r²SCAN-L gives a neutral Pt vacancy in Rb2PdPtO4 [Pm] (32-atom cell, from the pure elements) (remark: doubtful: it includes the strain energy of another functional's geometry) a defect formation energy of 3.46 eV.

DFT-HSE06 predicts that the neutral H interstitial in Ca2SnBiO6 [R3] (30-atom cell, from the pure elements) (remark: doubtful: it includes the strain energy of another functional's geometry) has a defect formation energy of 0.87 eV.

optPBE-vdW gives a neutral Zn vacancy in Ti5Zn2Ga5 [C2/m] (36-atom cell, from the pure elements) (remark: doubtful: it includes the strain energy of another functional's geometry) a defect formation energy of 0.90 eV.

PET-OMat-S (machine-learned potential) gives a neutral Ni antisite on the Al site (14-fold site) in Ru2NiAl2 [I4mm] (25-atom cell, from the pure elements) a defect formation energy of 1.44 eV.

mBEEF gives a neutral C interstitial in HfTi2Ge2 [P4/mbm] (30-atom cell, from the pure elements) (remark: doubtful: it includes the strain energy of another functional's geometry) a defect formation energy of -0.02 eV.

DFT-PBEsol gives a neutral Ir vacancy (site 1 of 4) in Cr2Ir9Ni [P4/mmm] (48-atom cell, from the pure elements) a defect formation energy of 2.50 eV.

DFT-PBEsol gives a neutral Au vacancy in Sr2Au [Pnnm] (24-atom cell, Au-rich) a defect formation energy of 1.52 eV.

DFT-r2SCAN gives the neutral N interstitial in D019 WIr3 (24-atom cell, Ir-rich) a defect formation energy of 3.27 eV.

OFR2 gives a neutral Te antisite on the Sb site (site 1 of 2) in Ba8Sb5Te [I-4] (28-atom cell, from the pure elements) (remark: doubtful: it includes the strain energy of another functional's geometry) a defect formation energy of -1.94 eV.

r²SCAN+D3(BJ) gives neutral interstitial Rh in CaMg8Rh4 [C2/m] (26-atom cell, from the pure elements) (remark: doubtful: it includes the strain energy of another functional's geometry) a defect formation energy of -0.13 eV.

PET-OMAD-S (machine-learned potential) gives a neutral Ti vacancy in TiCuAl [I4mm] (27-atom cell, from the pure elements) a defect formation energy of 2.33 eV.

MACE-MPA-0 (machine-learned potential) predicts that the neutral H interstitial in MnPd14Ga [P4/mmm] (32-atom cell, from the pure elements) has a defect formation energy of -0.29 eV.